Computed values

an extra Rh atom in amorphous Al2SiO5, charge +2, Fermi level at mid-gap, mean over cells' lowest sites; r2SCAN+rVV10 on r2SCAN geometries (remark: not checked against measurements; a learned potential made the glass); E$_{sol}$ (ref. bulk Rh) 3.76 eV; solution energy relative to a free Rh atom -2.03 eV
non-crystalline LaAlO$_3$, one Ne atom, lowest-energy solute site in one amorphous cell, centred 2.43 Å from the nearest atom of the solute-free host, minimum solute–host separation r(Ne–O) = 2.57 Å; PBE0-D3(BJ) on r2SCAN+rVV10 geometries (remark: not checked against measurements; a learned potential made the glass); solution energy (relative to the free gas, negative if bound) 0.50 eV
hexagonal TaN (space group P$\bar{6}$2m), Mn substituting for Ta, most stable of the symmetry-inequivalent sites, chemical-potential limits from the pure elements or the onset of spontaneous vacancies, other compounds neglected; DFT-r2SCAN (remark: not checked against measurements; may not be converged with the cell's size); solution energy of Mn under Ta-rich conditions, relative to bulk Mn 1.57 eV; solution energy of Mn under N-rich conditions, relative to bulk Mn -1.12 eV
cubic RuSi (space group Pm$\bar{3}$m), Ta substituting for Si; RPBE on r2SCAN geometries (remark: not checked against measurements; may not be converged with the cell's size); Ta impurity formation energy, referenced to bulk Ta and bulk Si 0.88 eV
added Au atom in a-W$_{36}$Si$_{14}$N$_{50}$, inserted into the largest voids, then relaxed, average over sites; RPBE on r2SCAN geometries (remark: not checked against measurements; a learned potential made the glass; the glass settled further at some sites); E$_{sol}$ (ref. bulk Au) 1.52 eV
an extra Bi atom in hydrogenated amorphous silicon nitride (SiN:H) with 20% H, charge +2, Fermi level at mid-gap, mean over cells' lowest sites; DD-PBE0 on r2SCAN geometries (remark: not checked against measurements; the glass is a bond-switching model; the guest binds to a flaw of the glass in some cells); solution energy relative to a free Bi atom 1.29 eV
non-crystalline Sc$_2$O$_3$, one triplet O2 molecule, energetically preferred site in one glass model, centered 2.02 Å from the nearest atom of the unperturbed network, closest approach O–O at 2.40 Å; PBE0-D3(BJ) on r2SCAN+rVV10 geometries (remark: not checked against measurements; a learned potential made the glass; bonds of the glass change; the search can miss sites where the gas takes an electron or reacts); solution energy (relative to the free gas, negative if bound) 1.12 eV
cubic HfC (space group Fm$\bar{3}$m), Ni substituting for C; RPBE on r2SCAN geometries (remark: not checked against measurements); solution energy of Ni relative to bulk Ni and diamond 3.28 eV